{"compound": "HfO₂:Se in the polar Pca21 orthorhombic phase, 3.12% anion-site substitution", "system": "Hf₃₂O₆₂Se₂ simulation cell under stress-free conditions, homogeneous 180° switching with the roles of the ferroelectric and spacer layers reversed", "method": "DFT-LDA", "remark": "not checked against measurements", "switching barrier [meV per formula unit]": 141.0, "energy of the reversed state relative to the start, with the dopants left in place [meV per formula unit]": 47.6, "spontaneous polarization (half the charge switched along c) [μC/cm²]": 61.8}
{"compound": "ordered Ga₀.₈₇₅Al₀.₁₂₅As", "space_group": "F4̄3m", "system": "Au_Ga, ordered alloy, Wyckoff position 4a, coordinated by 4 As at an average distance of 2.46 Å", "method": "r2SCAN with HSE06 band edges", "remark": "spin-orbit coupling matters here, and is left out; less sure for a partly filled d or f shell", "transition level above valence band (-1/-2) [eV]": 0.95, "transition level below conduction band (-1/-2) [eV]": 0.54}
{"compound": "MoP", "space_group": "P-6m2", "system": "Si migration by the vacancy mechanism, on Mo's site, paired with a vacancy of Mo", "method": "RPBE on r2SCAN geometries", "remark": "not checked against measurements; a structure wasn't relaxed in its final electronic state", "solute-vacancy binding energy (positive if they attract) [eV]": 0.53}
{"compound": "(101̄0) face of beta-Si₃N₄ carrying 4.5 NH₂ and 4.5 NH groups per square nanometer", "system": "etch step (*N)3Si(NH2) + HF(g) + HF(g) → (*N)3SiF + HF(g) + NH3(g) (HF replacing NH2, with a second HF as the proton's relay), cell area 1.32 nm²", "method": "HSE06-D3(BJ)//r2SCAN+rVV10", "remark": "not checked against measurements", "reaction energy (from the separated reactants to the separated products) [eV]": -1.01, "reaction energy (from the separated reactants to the adsorbed products, before desorption) [eV]": -1.79, "desorption energy of both gaseous products [eV]": 0.78}
{"compound": "amorphous phase of In-Ga-Zn-O with 3:2:1 cation stoichiometry", "system": "Ga atom (bonded to 4 O; 2.44 Å from the defect) at interstitial H (charge -1; as a hydroxyl; nearest metals Ga at 2.4 Å, In at 2.8 Å, In at 3.0 Å, In at 3.2 Å and Ga at 3.2 Å)", "method": "LAK on r2SCAN geometries", "remark": "such values missed their lab check; a learned potential made the glass; it may ionize in a larger cell; metals trap two of the electrons, and in HSE06 such forms are almost never as stable as charge +1; includes a lasting rearrangement of the glass", "quadrupole coupling C_Q of ⁷¹Ga [MHz]": 21.8}
{"compound": "hydroxyl-terminated α-Al₂O₃(0001), 15.3 bridging OH per nm²", "system": "reaction O-H* + (O)2Al(OiPr)* → (O)3Al* + iPrOH (later ligand exchange; following O-H* + AlMe2(OiPr) → O-AlMe(OiPr)* + CH4 and then O-H* + O-AlMe(OiPr)* → (O)2Al(OiPr)* + CH4; the grafted Al is bonded to two O and one OH of the surface), 1.37 nm² supercell", "method": "transition-state theory on HSE06-D3(BJ)//r2SCAN+rVV10", "remark": "r2SCAN+rVV10 missed its lab check on barriers; the products lie above the transition state", "log10 of the rate constant of crossing the barrier in s⁻¹ (100 °C)": 4.1, "log10 of the rate constant of crossing the barrier in s⁻¹ (200 °C)": 6.0, "log10 of the rate constant of crossing the barrier in s⁻¹ (300 °C)": 7.2, "log10 of the rate constant of crossing the barrier in s⁻¹ (400 °C)": 8.0}
{"compound": "Co", "space_group": "Fm3̄m", "system": "shear plane (111), shear direction [11̄0], remaining stresses zero", "method": "DFT (PBEsol)", "stiffness of the softest long-wavelength acoustic wave (at 12.2% shear strain) [GPa]": 21.8}
{"compound": "Ti replacing Sc at the coincidence heterointerface of Al₃Sc(111) and the N-terminated (0001) face of WC-prototype TaN", "system": "substitutional at the most loosely packed Sc site, 0.87 nm² per solute, 1:4 supercell matching, rotation 0°, in-plane strain in TaN of -1.6% and -1.6%", "method": "r2SCAN meta-GGA", "remark": "not checked against measurements; an idealized interface, with no sites tried inside the TaN", "segregation energy from a substitutional site in bulk Al3Sc (negative if bound) [eV]": 0.02}
{"compound": "aqueous OH⁻ attack on the Si-H bond of Si(SiH₃)F₂-H, a cluster model of silicon, in the presence of N(CH₃)₄⁺", "system": "reactants plus 3 explicit H2O, preformed etchant complex conc. 1 M, associative mechanism", "method": "ωB97M-V/SMD//B3LYP-D4", "remark": "this method missed its lab check", "Gibbs energy of the reactant complex relative to the separated reactants (25 °C) [kJ/mol]": 27.0, "Gibbs energy of the first intermediate relative to the separated reactants (adduct, 25 °C) [kJ/mol]": -63.9, "Gibbs energy of the second intermediate relative to the separated reactants (with the bond broken and a new group on the center, 25 °C) [kJ/mol]": 2.1, "Gibbs energy of the product complex relative to the separated reactants (25 °C) [kJ/mol]": -149.9}
{"compound": "RhSi", "space_group": "Pnma", "system": "In_Rh", "method": "RPBE on r2SCAN geometries", "remark": "not checked against measurements", "solution energy (against bulk In and bulk Rh) [eV]": 3.01}
{"compound": "H-terminated Si₀.₅Ge₀.₅(100)-(2×1) with one H per dimer atom", "system": "etch step (*Si)Ge(OH)3 + H2O(g) + H2O(g) → *SiH + Ge(OH)4(g) + H2O(g) (H2O breaking the last Ge-Si back bond, with a second H2O as the proton's relay; once the site has reacted with 2 H2O), at the germanium atom originally bound to oxygen at 1.78, 1.79 and 1.80 Å and to silicon at 2.39 Å, with the 2.39 Å bond being cleaved, 1.22 nm² slab model", "method": "r2SCAN+rVV10", "remark": "may include the relief of strain in an etched pit; one random arrangement of the alloy", "change in the cell's outward dipole (after the step, with any gaseous product gone, from the surface before the step) [e Å]": -0.04}
{"compound": "OH-terminated α-cristobalite SiO₂(101) with 4.9 OH nm⁻² as single silanols", "system": "reaction O-Ta(NMe2)4* + NH2 → O-Ta(NMe2)3(NMeCH2)* + NH3 (hydrogen abstraction by a radical; following O-H* + Ta(NMe2)5 → O-Ta(NMe2)4* + HNMe2; the grafted Ta is bonded to one O of the surface), cell area 1.63 nm²", "method": "RPBE//r2SCAN+rVV10", "remark": "not checked against measurements", "reaction energy (from the separated reactants to the separated products) [eV]": -1.05, "reaction energy (from the separated reactants to the adsorbed products, before desorption) [eV]": -1.00, "desorption energy of the gaseous product [eV]": -0.05}
{"compound": "amorphous Ga-Zn-O with Ga:Zn = 2:1", "system": "O atom (bonded to 2 Ga and 2 Zn; 2.81 Å from the defect) at interstitial H (charge -1; as a hydroxyl; nearest metals Zn at 2.3 Å, Ga at 2.4 Å, Zn at 2.9 Å, Ga at 2.9 Å and Ga at 3.1 Å)", "method": "r2SCAN meta-GGA", "remark": "not checked against measurements; a learned potential made the glass; metals trap two of the electrons; includes a lasting rearrangement of the glass; without the cell's charged background, about 0.2 eV higher per unit of positive charge; with the core hole its sign may differ", "initial-state O 1s binding-energy shift (relative to its element's mean in the defect-free film) [eV]": -0.42, "initial-state O 1s binding-energy shift (relative to the same atom without the defect) [eV]": -0.86}
{"compound": "AlN", "system": "Ge_Al-Ga_Al complex, charge 0, spin 1/2, about Cs symmetry, nucleus: Ga with 4 N at 1.93 to 1.98 Å, part of the defect, 3.21 Å from the atom with the most spin", "method": "r2SCAN on HSE06 geometries", "remark": "this charge is never the stable one; rough, as it's sensitive to the k-mesh; the isotropic part lacks core polarization; in a test radical the isotropic part was over 25% off the all-electron value", "isotropic ⁶⁹Ga hyperfine coupling a [MHz]": 2.29, "axial ⁶⁹Ga hyperfine coupling b (A∥ = a + 2b) [MHz]": 0.27}
{"compound": "cubic diamond (C)", "system": "O_C-B_C complex, charge -2, spin 1/2, about C1 symmetry, nucleus: C with 3 C at 1.47 to 1.49 Å, with the most spin", "method": "r2SCAN on HSE06 geometries", "remark": "in a test radical the isotropic part was over 25% off the all-electron value", "isotropic ¹³C hyperfine coupling a [MHz]": 223, "axial ¹³C hyperfine coupling b (A∥ = a + 2b) [MHz]": 70.3}
{"compound": "amorphous phase of In-Ga-Zn-O with 3:1:1 cation stoichiometry", "system": "O atom (bonded to 3 In and 1 Zn; 3.51 Å from the defect) at interstitial H (charge -1; as a hydroxyl; nearest metals Ga at 2.4 Å, In at 2.5 Å, In at 2.6 Å, Ga at 2.9 Å and In at 3.1 Å)", "method": "r2SCAN meta-GGA", "remark": "such values missed their lab check; a learned potential made the glass; it may ionize in a larger cell; metals trap two of the electrons, and in HSE06 such forms are almost never as stable as charge +1; includes a lasting rearrangement of the glass", "quadrupole coupling C_Q of ¹⁷O [MHz]": 2.89, "field-gradient asymmetry η": 0.46}
{"compound": "amorphous phase of In-Ga-Zn-O with 1:4:1 cation stoichiometry", "system": "O atom (bonded to 2 Ga and 1 Zn; 3.60 Å from the defect) at interstitial H (charge -1; as a hydroxyl; nearest metals Ga at 2.4 Å, In at 2.7 Å, Ga at 3.0 Å, Ga at 3.3 Å and Ga at 3.4 Å)", "method": "LAK on r2SCAN geometries", "remark": "such values missed their lab check; a learned potential made the glass; metals trap two of the electrons, and in HSE06 such forms are almost never as stable as charge +1; includes a lasting rearrangement of the glass", "quadrupole coupling C_Q of ¹⁷O [MHz]": 3.10}
{"compound": "amorphous In-Zn-O with In:Zn = 1:2", "system": "O atom (bonded to 2 In and 2 Zn at 1.96 to 2.23 Å), quenched sample no. 5, free of defects", "method": "HSE06 on r2SCAN geometries", "remark": "such values missed their lab check; a learned potential made the glass", "quadrupole coupling C_Q of ¹⁷O [MHz]": 2.95}
{"compound": "amorphous Ga-Zn-O with Ga:Zn = 5:1", "system": "O atom (bonded to 2 Ga and 1 Zn; 2.68 Å from the defect) at an O vacancy (charge 0; the missing O was bonded to 3 Ga; nearest metals Ga at 1.6 Å, Ga at 1.7 Å, Ga at 2.3 Å, Ga at 3.2 Å and Ga at 3.3 Å)", "method": "HSE06 on r2SCAN geometries", "remark": "such values missed their lab check; a learned potential made the glass; includes a lasting rearrangement of the glass", "quadrupole coupling C_Q of ¹⁷O [MHz]": 6.42}
{"compound": "amorphous phase of In-Ga-Zn-O with 1:1:4 cation stoichiometry", "system": "Zn atom (bonded to 4 O; 1.89 Å from the defect) at an O vacancy (charge +2; the missing O was bonded to 4 Zn; nearest metals Zn at 1.9 Å, Zn at 2.0 Å, Zn at 2.2 Å, Zn at 2.5 Å and Zn at 3.4 Å)", "method": "HSE06 on r2SCAN geometries", "remark": "such values missed their lab check; a learned potential made the glass; includes a lasting rearrangement of the glass", "quadrupole coupling C_Q of ⁶⁷Zn [MHz]": -21.2}
{"compound": "thermal ALD of Mo on Mo(110) from Mo(CO)6, then chd", "system": "doses: 10 Pa for 2 s then 100 Pa for 10 s, with 5 s purges, chd: 1,3-cyclohexadiene", "method": "a mean-field microkinetic model on optB88-vdW//rev-vdW-DF2 (worse than guessing on published processes)", "remark": "this model missed its lab check; the model has no sink for the precursor's carbon, so any that stays limits growth; saturation is unsure, as dense layers rebuild the surface; unlimited, CVD-like growth from an endless supply of gas, with solid C favoured", "net Mo growth per cycle (200 °C) [atoms/nm²]": 69, "net Mo growth per cycle (300 °C) [atoms/nm²]": 79}
{"compound": "Au", "space_group": "Fm-3m", "system": "Mo on Au's site next to a vacancy of Au, in the lowest form on its migration path", "method": "r2SCAN meta-GGA", "remark": "the same calculation in PBEsol missed its lab check", "relaxation volume [Å³]": -7.6}
{"compound": "bare Rh(111)", "system": "band of the Rh-C stretch of C bonded to Ni, O and Rh (mixed with the skeletal bend at Ni bonded to three C and three Rh; one mode per cell) at the reacting site after the step Ni(CO)4 → Ni(CO)3* + CO*, 1.0 nm² cell", "method": "r2SCAN+rVV10", "remark": "the product may have lower forms", "mean length of the stretching bonds [Å]": 1.933, "Cartesian force constant between the bond's two atoms (along the bond) [eV/Å²]": 7.3, "share of the named motion in the band [%]": 45}
{"compound": "antipolar orthorhombic (Pbca) ZrO2 with La on 6.25% of the cation sites and Nb on 6.25% of the cation sites", "system": "clamped to the polar phase's (001) plane at +2% biaxial strain, in its own lowest orientation, one quasi-random Zr28La2Nb2O64 cell", "method": "DFT-LDA", "remark": "not checked against measurements", "calculated band gap (counting any defect levels) [eV]": 3.0}